{"formula": "BaCa2PbO", "sg": "P4/mmm", "xc": "SevenNet-l3i5 (machine-learned potential)", "remark": "doubtful: the cell and its end members may not have kept one structure", "Ba₃PbO–Ca₃PbO mixing energy (Pm-3m endmembers as reference) [meV atom⁻¹]": 97.22}